Calculated properties

formula & system & method & remark & surface stress along the cell's 2.95 Å edge (positive if tensile) [N/m] & surface stress perpendicular to the cell's 2.95 Å edge (positive if tensile) [N/m] & magnitude of the shear surface stress along the cell's 2.95 Å edge [N/m] \\
\hline
a free-standing (110) film of 8 cation layers cut from rutile (P42/mnm) TiO2 & bare & r²SCAN+rVV10 & not checked against measurements & 1.67 & 2.53 & 0.01 \\